First-principles data

PBEsol run on HfZr2NbN4 (R3m, No. 160) (remark: without LO-TO splitting) finished: top zone-centre optical mode = 542 cm^-1
r2SCAN run on Cu2SbTe3(010) surface (Cc, No. 9), 7.3-Å-thick slab finished: WF = 5.08 eV